Computed values

Within r²SCAN+rVV10 with HSE06 band edges, cubic PbS(100) covered by rhombohedral GaBO₃(101̄1) is found to have a valence band step from PbS to GaBO₃ of -4.33 eV and a conduction band step from PbS to GaBO₃ of 1.54 eV.
Within r²SCAN+rVV10 with HSE06 band edges, Pm-3m BaSnO3(100) on P63/mmc AgAlO2(10-10), fit 2 is found to have a valence band step from AgAlO₂ to BaSnO₃ of -0.932 eV and a conduction band step from AgAlO₂ to BaSnO₃ of -1.22 eV.
hexagonal WSe₂(0001) on hexagonal Al₅C₃N(0001) was studied in r²SCAN+rVV10, where its work of separation equals 0.536 J/m^2, its shortest interfacial contact distance equals 2.86 Å and its dipole potential step across the interface equals -0.129 eV.
Si₁₋ₓGeₓ (x = 0.8125)/Si₁₋ₓGeₓ (x = 0.28125) (substrate: Si₀.₅Ge₀.₅(001)) was studied in HSE06 + spin-orbit coupling, where its conduction band step from Si₀.₁₈₇₅Ge₀.₈₁₂₅ to Si₀.₇₁₈₇₅Ge₀.₂₈₁₂₅ equals -0.386 eV, its valence band step from Si₀.₇₁₈₇₅Ge₀.₂₈₁₂₅ to Si₀.₁₈₇₅Ge₀.₈₁₂₅ equals 0.456 eV, its computed band gap of Si₀.₁₈₇₅Ge₀.₈₁₂₅ equals 0.812 eV and its computed band gap of Si₀.₇₁₈₇₅Ge₀.₂₈₁₂₅ equals 0.883 eV.
amorphous Al2Ti2O7 on GaN was studied in r²SCAN with hybrid band edges (remark: a learned potential made the glass), where its valence band step from Al₂Ti₂O₇ to GaN equals 1.24 eV.
Within r²SCAN+rVV10, I-42d ZnSnAs2(101) on P3121 Te(10-10) is found to have a work of separation of 0.470 J/m^2, a shortest interfacial contact distance of 2.57 Å and a dipole potential step across the interface of 0.527 eV.
InₓGa₁₋ₓAs (x = 0.3125)/In₀.₃₁₂₅Al₀.₅Ga₀.₁₈₇₅As (substrate: In₀.₂₅Ga₀.₇₅As(001)) was studied in HSE06 + spin-orbit coupling, where its conduction band step from In₀.₃₁₂₅Ga₀.₆₈₇₅As to In₀.₃₁₂₅Al₀.₅Ga₀.₁₈₇₅As equals 0.525 eV, its valence band step from In₀.₃₁₂₅Al₀.₅Ga₀.₁₈₇₅As to In₀.₃₁₂₅Ga₀.₆₈₇₅As equals 0.269 eV, its computed band gap of In₀.₃₁₂₅Ga₀.₆₈₇₅As equals 0.809 eV and its computed band gap of In₀.₃₁₂₅Al₀.₅Ga₀.₁₈₇₅As equals 1.60 eV.
Within r²SCAN+rVV10 with HSE06 band edges, fcc Al(100) on tetragonal SrHBr(001) (remark: this method failed a lab check: a barrier's change between two metals on one substrate) is found to have a φ_Bn of 2.03 eV and a φ_Bp of 2.75 eV.